Simulation summary

[r2SCAN with spin–orbit coupling] H₄IP (space group P4/nmm, no. 129): valence spin splitting = 0.00 meV, valence spin splitting coefficient α = 0.00 eV Å, conduction spin splitting = 0.00 meV, conduction spin splitting coefficient α = 0.00 eV Å
[DFT (r2SCAN)] ErGePt (space group Pnma, no. 62): reflectance (450 nm) = 39 %, reflectance (550 nm) = 44 %, reflectance (633 nm) = 43 %, reflectance (650 nm) = 43 %
[r2SCAN+rVV10] Se₂Te (space group R3̄m, no. 166): gap slope with pressure = -143 meV/GPa, calculated gap slope with log volume = 3.80 eV, calculated least direct gap slope with log volume = 3.80 eV, hydrostatic bulk modulus = 26.5 GPa
[r2SCAN+rVV10] K₄Se₄Sn (space group Pnma, no. 62): mean Bader basin volume (K) = 23.3 Å³, mean Bader basin volume (Sn) = 20.3 Å³, mean Bader basin volume (Se) = 45.9 Å³
[DFT (r2SCAN)] C₃Nb₂Sc (space group Pnma, no. 62): plasma frequency = 4.04 eV, rms Fermi velocity = 5.60 ×10⁵ m/s, resistivity times mean free path = 17.6 ×10⁻¹⁶ Ω m², lowest plasma frequency = 3.45 eV, highest plasma frequency = 4.56 eV, resistivity times mean free path along best axis = 13.9 ×10⁻¹⁶ Ω m²
[DFT (r2SCAN)] F₆HHgNa₂ (space group Pnnm, no. 58): mean Bader basin volume (Na) = 8.1 Å³, mean Bader basin volume (Hg) = 17.8 Å³, mean Bader basin volume (H) = 0.9 Å³, mean Bader basin volume (F) = 16.3 Å³
[DFT (r2SCAN)] GeNbNi (space group Pnma, no. 62): permittivity at 633 nm (ε1) = 6.5, permittivity at 633 nm (ε2) = 23
[DFT (r2SCAN)] GaNZr₂ (space group R3m, no. 160): mean Bader basin volume (Zr) = 14.5 Å³, mean Bader basin volume (Ga) = 23.3 Å³, mean Bader basin volume (N) = 12.2 Å³
[DFT (r2SCAN)] O₈Pt₃Ra₂ (space group C2/m, no. 12): mean Bader charge (Ra) = 1.67 e, mean Bader charge (Pt) = 1.56 e, mean Bader charge (O) = -1.00 e
[DFT (r2SCAN)] Ca4GeP (space group P4/mmm): states at the Fermi level = 0.41 per eV per atom
[DFT (r2SCAN)] BiErPt (space group F4̄3m, no. 216): nearest neighbours (Er–Pt) = 2.88 Å, nearest neighbours (Pt–Bi) = 2.88 Å
[DFT (r2SCAN)] Ba₂CrNpS₆ (space group C2/m, no. 12): electron density of states mass = 1.5 m_e, effective density of conduction states at 300 K = 4.7e+19 per cm³, distance to the next conduction band of its spin = 0.11 eV, hole mass = 2.0 m_e, hole density of states mass = 2.1 m_e, effective density of valence states at 300 K = 7.9e+19 per cm³
[DFT (r2SCAN)] AlMgZn (space group Imma, no. 74): unscreened plasma energy of free electrons = 7.78 eV, least unscreened plasma energy over polarisations = 7.14 eV, lowest plasmon = 13.10 eV, plasmonic quality −ε1/ε2 at 633 nm = 1.3, sunlight absorbed by an opaque piece = 16 %, daylight through a 10 nm film = 14 %
[DFT (r2SCAN)] B₂Co₅MnSc₂ (space group P4/mbm, no. 127): largest spin moment within a sphere = 3.40 μB, mean spin splitting in the top 1 eV of filled states = 0.014 eV, mean spin splitting in the bottom 1 eV of empty states = 0.033 eV, best other order less best altermagnet = 0.9 meV per magnetic atom
[DFT (r2SCAN)] Y4Rh3Ag (space group P4/mmm): interband ε2 (0.5 eV) = 59, interband ε2 (0.75 eV) = 40, interband ε2 (1 eV) = 31, interband ε2 (1.25 eV) = 20, interband ε2 (1.5 eV) = 16, interband ε2 (2 eV) = 8.2
[DFT (r2SCAN)] LaSbP2 (space group Cm): field gradient Vzz (La) = 9.06 ×10²¹ V/m², field gradient's asymmetry (La) = 0.21, quadrupole coupling size (La) = 45.1 MHz, highest NQR line (La) = 9.63 MHz, field gradient Vzz (Sb) = -22.7 ×10²¹ V/m², field gradient's asymmetry (Sb) = 0.41